ωB97M-V without VV10//ωB97X-D3(BJ) predicts that gaseous YCl2(OEt) (name: dichloro(ethoxo)yttrium) (remark: not checked against measurements) has a mean electronic polarisability at zero frequency of 14.2 Å^3.

r2SCAN gives an In atom (bonded to 5 O; 3.47 Å from the defect) at an O vacancy (charge +2; the missing O was bonded to 2 In, 1 Ga and 1 Zn; nearest metals Zn at 2.0 Å, Ga at 2.4 Å, In at 2.4 Å, In at 2.4 Å and Zn at 3.2 Å) in amorphous oxide with a metal composition of In:Ga:Zn = 2:1:2 (remark: not checked against measurements; a learned potential made the glass; includes a lasting rearrangement of the glass; without the cell's charged background, about 0.2 eV higher per unit of positive charge; with the core hole its sign may differ) an initial-state In 1s binding energy relative to the average for indium in the defect-free film of 0.30 eV and an initial-state chemical shift of the In 1s XPS binding energy from the same atom's defect-free value of 0.32 eV.

HSE06 predicts that interstitial H near the interface of Si3N4 on the polar faces of GaN (5.4 Å into the GaN from interface 2, the N face, (000-1), of GaN against Si3N4, bonded to 1 Ga + 1 N at charge +1, bonded to 3 Ga at charge -1) (remark: one site in one model; a metastable level; the H stays a proton, with its electrons on the stack's own atoms; this method missed its lab check) has a thermodynamic charge transition level ε(0/-1) referenced to the GaN valence band maximum of 2.03 eV, an Ec − E(0/-1), GaN of 1.18 eV, a thermodynamic transition level ε(0/-1) relative to the valence band maximum of amorphous Si3N4 of 1.78 eV and a (0/-1) charge transition level below the CBM of amorphous Si3N4 of 2.66 eV.

PBE0-D3(BJ)//ωB97X-D3(BJ) predicts that the gas-phase dissociative electron attachment e⁻ + Li(MeCp) → Li⁻ + MeCp (remark: not checked against measurements) has a thermochemical reaction threshold ΔE(0 K) of 2.86 eV.

ωB97M-V//r2SCAN+rVV10 predicts that the reaction AlH2* + F* → Al vacancy + AlH2F(g) at a top Al atom (originally bonded to 2 O and 2 F) on amorphous Al2O3 with 7.2 F/nm² (1.11 nm^2 surface supercell) (remark: not checked against measurements; a state may be metastable; one patch of a glass that a learned potential made; the surface is metastable, as it has a lower form) has an E_des of the etch product of 2.59 eV.

rev-vdW-DF2 gives HF on unpassivated TiC(100) (not dissociated, surface concentration 0.82E14 cm-2) (remark: the same calculation in r2SCAN+rVV10 missed its lab check; at best metastable, as a reacted form is lower in r2SCAN+rVV10) an electronic adsorption energy ΔE_ads, exothermic negative of -0.47 eV.

r2SCAN predicts that an O atom (bonded to 1 Ga and 2 Zn; 3.00 Å from the defect) at interstitial H (charge -1; as H on metal; nearest metals Ga at 1.6 Å, In at 2.3 Å, Zn at 2.7 Å, Ga at 3.0 Å and Ga at 3.0 Å) in amorphous InGaZnO4 of low density (4.75 g/cm³) (remark: such values missed their lab check; a learned potential made the glass; usually not the lowest form at this charge; includes a lasting rearrangement of the glass) has a ¹⁷O NMR quadrupolar coupling parameter C_Q of 4.71 MHz and an EFG tensor asymmetry of 0.23.

r2SCAN+rVV10 gives the reaction O-H* + MoCl5 → O-MoCl4* + HCl at a full inhibitor layer of aniline (bound by aniline + OH* → C6H6N* + H2O; 3.9 per nm²), less one molecule per cell, on a-Ta2O5 with a surface OH coverage of 4.7 per nm² (simulation cell cross-section 1.27 nm²) (remark: not checked against measurements; one patch of a glass that a learned potential made; the slab has a lower form) an ETS relative to the separated reactants of -0.34 eV, a ΔE‡ shift of the TS level by the inhibitor (inhibited − uninhibited, best site on each) of 1.80 eV, a ΔEr for forming the adsorbed products from the non-interacting reactants of -0.84 eV and a reaction energy from the separated reactants to the separated products of -0.49 eV.

ωB97X-D3(BJ) predicts that gaseous Co(CO)2(NO)(NCMe)⁺ (doublet, cation of: (acetonitrile)dicarbonyl(nitrosyl)cobalt) has a shortest central atom–ligand distance d(Co–C) of 1.949 Å, a longest Co(center)–C(ligand) distance of 1.972 Å, a shortest central atom–ligand distance d(Co–N) of 1.823 Å, a longest Co(center)–N(ligand) distance of 2.006 Å, an angle C-Co-C of 99 degrees and a smallest angle between Co–C and Co–N bonds at the same Co atom of 101 degrees.

HSE06-D3(BJ)//r2SCAN+rVV10 with a ωB97M-V cluster correction gives the reaction BH3(g) → BH2* + H* (dissociative adsorption) at the two atoms of one dimer (bare Si and bare Si) on Br-terminated Si(001)-(2×1) except at the reaction site (periodic surface cell, 2.36 nm²) (remark: r2SCAN+rVV10 missed its lab check on barriers; a higher saddle may lie on the way; the saddle covers only a later part of the step) an activation energy from the start of the reaction path of -0.01 eV, an ETS relative to separated reactants of -2.13 eV and a reverse barrier height Eb,rev of 0.10 eV.

transition-state theory on r2SCAN+rVV10 predicts that a single tungsten adatom on W(110) under a 1.5% biaxial tensile strain (remark: not checked against measurements) has a jump rate per path along the easiest diffusion direction at 25 °C of 3.1e-05 s⁻¹, a jump rate per path along the easiest diffusion direction at 100 °C of 0.070 s⁻¹, a jump rate per path along the easiest diffusion direction at 250 °C of 470 s⁻¹ and a jump rate per path along the easiest diffusion direction at 400 °C of 62000 s⁻¹.

r2SCAN+rVV10 gives the reaction Si-C + NH3 → Si-NH2 + H-C of one molecule with one Si-C bond in Si32C16O48H32 supercell representing OSG (SiCOH) with one CH2 bridge per three oxygen bridges (attack at the Si of one SiO2C2 unit, 1.87 Å bond taken as typical, leaving C attached to 2 H and 2 Si at 109°, 110° and 111° to this bond) (remark: barely checked against measurements; the glass is a bond-switching model; probably about 0.2 eV too low, to judge by coupled cluster on molecules) a TS energy (relative to the isolated molecule and bare glass) of 2.26 eV and an Ea (from the molecule's lowest state next to the bond) of 2.68 eV.

transition-state theory on rev-vdW-DF2//r2SCAN+rVV10 gives the etch step Cl2(g) → Cl (held as an anion, near the surface but with no covalent bond to it) + Cl (on 1 S) (Cl2 breaking its Cl-Cl bond) on monolayer MoS2 (1.40 nm^2 surface supercell) (remark: not checked against measurements; a lower path may exist) a log10 r (r in s⁻¹ per free site) from the gas phase at 1 Torr, 25 °C of -14.5, a log10 r (r in s⁻¹ per free site) from the gas phase at 1 Torr, 250 °C of -7.1, a log10 r (r in s⁻¹ per free site) from the gas phase at 1 Torr, 600 °C of -3.1, a base-10 logarithm of the forward rate constant in s⁻¹ at 25 °C, with the adsorbed state as the initial state of -8.7, a base-10 logarithm of the forward rate constant in s⁻¹ at 250 °C, with the adsorbed state as the initial state of 0.3 and a base-10 logarithm of the forward rate constant in s⁻¹ at 600 °C, with the adsorbed state as the initial state of 5.0.

ωB97M(2) with measured sublimation enthalpies and rev-vdW-DF2's formation energy of the solid gives the reaction Ni(tmeda)Cl2(g) + 3 SiH3N(CH3)2(g) → NiSi2(s) + tmeda(g) + 3 HN(CH3)2(g) + SiCl2(g) + 3 H2(g) (tmeda: tetramethylethylenediamine) (remark: the same calculation in ωB97M-V missed its lab check) a heat of reaction at 298 K (ΔH) of 1.02 eV.

r2SCAN+SOC + Boltzmann transport with a constant mean free path gives hexagonal Y5Pt3 [P63/mcm] (r2SCAN-optimized geometry) (remark: not checked against measurements) a transverse orbital magnetoresistance ratio averaged over three axes for field times mean free path of 100 T nm of 2.0 %, a transverse orbital magnetoresistance ratio averaged over three axes for field times mean free path of 1000 T nm of 53 %, a longitudinal Lorentz-force magnetoresistance Δρ/ρ0 (three-axis mean, B × mean free path = 100 T nm) of 0.90 % and a longitudinal Lorentz-force magnetoresistance Δρ/ρ0 (three-axis mean, B × mean free path = 1000 T nm) of 20 %.

r2SCAN+rVV10 predicts that a free-standing (100) film of 6 cation layers cut from rutile (P42/mnm) SnO2 (2×1 cell, with 1 × (O replaced by 2 F) on each face per 30 Å² cell) (remark: not checked against measurements; the k-mesh can miss a band edge) has a bulk-referenced electron affinity (average of the two surfaces) of 7.32 eV.

r2SCAN+rVV10 predicts that the reaction Mo(CO)6 → Mo(CO)5* + CO (neutral ligand's displacement) on α-cristobalite SiO2(101) surface with a single-silanol density of 4.9 nm⁻² (periodic surface cell, 1.63 nm²) has a Bader net atomic charge on the reacting O atom, transition state of -1.46 e, a Bader net atomic charge on the reacting Mo atom, transition state of 1.46 e and a Bader net atomic charge on the reacting C atom, transition state of 1.13 e.

r2SCAN ΔSCF on HSE06 geometries gives a Si atom (bonded to 4 O at 1.59 to 1.62 Å; 6.0 Å into the amorphous SiO2 from the interface) in a stack of nitrided SiO2 on Si0.75Ge0.25(110) strained to Si (remark: atoms' shifts narrowly missed their lab check; one small model of the interface; the frozen core made Si's shifts 12% too large in test molecules; includes this model's interface dipole) a Si 2p XPS peak shift toward higher binding energy from the average position inside the Si0.75Ge0.25 of 3.97 eV.

r2SCAN predicts that the 180° wall between polar domains on the (31-40) plane of wurtzite InN (IDB* structure, kink-kink separation 3.5 cells, kink-mediated wall motion using the existing kinks, ε_biax = -4% (⊥ polar axis)) (remark: not checked against measurements; one structure has almost no gap) has a domain wall formation energy per unit area of 285.5 mJ/m² and a domain-wall motion barrier per unit wall area of 155.4 mJ/m².

PBEsol gives a-HfO2 sandwiched between two Pt(111) electrodes (remark: one small model of the interface) an interfacial electron transfer into the electrode per unit area (Bader charge analysis) of 0.73 per nm².

r2SCAN+rVV10 predicts that one Ne atom in low-k organosilicate glass (SiCOH) with a 1:1 CH3:Si ratio (Si22C22O33H66 supercell) (TS geometry at one supercell's bottleneck, centred 1.87 Å from the nearest atom of the empty host, with a closest Ne–H contact of 2.29 Å) (remark: the glass is a bond-switching model; the gas only turns or shifts at the saddle) has a Bader atomic charge Q(Ne) of -0.03 e, a maximum displacement magnitude among the glass matrix atoms of 0.64 Å and a deformation energy of the glass of 0.07 eV.

LDA gives monoclinic (P21/c) Hf0.5Zr0.5O2 with Er on 6.25% of the cation sites and compensating vacancies on 1.56% of the O sites (clamped to the polar phase's (001) plane at -2% biaxial strain, in its own lowest orientation, one quasi-random Hf15Zr15Er2O63 cell) (remark: not checked against measurements) an εr^S (static, mean) of 17.2, a static permittivity normal to the film at fixed strain, with its long axis along the film's normal and its twofold axis in the film's plane of 15.0, an ε∞ (mean) of 5.09, a smallest principal component of the clamped static dielectric tensor of 14.8, a middle principal static relative permittivity at fixed strain of 18.0 and an ε_max^S (static, largest principal value) of 18.9.

PBEsol + Boltzmann transport with a constant relaxation time gives cubic SnP (r2SCAN-optimized geometry) (remark: the same calculation in r2SCAN missed its lab check on Hall coefficients for a constant mean free path) an ordinary RH (295 K, B → 0) of -1.82 ×10⁻¹⁰ m³/C.

r2SCAN+rVV10//rev-vdW-DF2 gives SiI2OCH3 on Si-terminated NbSi2(10-12) (remark: the same calculation in rev-vdW-DF2 missed its lab check; some starts fell apart, so it may be short-lived) a formation energy referenced to gas-phase CH4, H2O, SiH4, HI and H2 of -2.55 eV.